Simulation summary

We ran PBEsol on Zr2Ru6B [Fm-3m] and found that its rigidity modulus is 108 GPa and its elastic modulus is 284 GPa.

We ran r2SCAN+rVV10 on Hf₂BeGeTe [P6̄m2] and found that its rigidity modulus is 86 GPa and its elastic modulus is 210 GPa.